Computed values

We ran r2SCAN meta-GGA on the (0001) surface of TiGe2 (P6222) (11.3 Å film) and found that its work function is 4.10 eV.